the Bethe-Salpeter equation (on r2SCAN's bands) predicts that Rb2O2H(OH)·H2O (Pm) has an Eb^BSE (lowest singlet exciton) of 3.540 eV, an energy of the first bright exciton relative to the lowest singlet exciton of 3009 meV, a total oscillator strength density of the lowest-lying bright exciton of 0.16 per nm³, a lowest bright exciton oscillator strength for optimally polarised light of 0.5 per nm³ and a ΔEST of 1185.8 meV. the Bethe-Salpeter equation (on r2SCAN's bands) predicts that antifluorite Rb2O (Fm-3m) has an Eb^BSE (lowest singlet exciton) of 0.616 eV. the Bethe-Salpeter equation (on r2SCAN's bands) predicts that Tl2BiClF4 (P4/mmm) has an Eb^BSE (lowest singlet exciton) of 0.305 eV, an energy of the first bright exciton relative to the lowest singlet exciton of 0.000 meV, a total oscillator strength density of the lowest-lying bright exciton of 0.15 per nm³ and a lowest bright exciton oscillator strength for optimally polarised light of 0.5 per nm³. the Bethe-Salpeter equation (on r2SCAN's bands) gives BrCl (P4122) an Eb^BSE (lowest singlet exciton) of 0.971 eV and an E(S1) − E(T1) of 507.1 meV.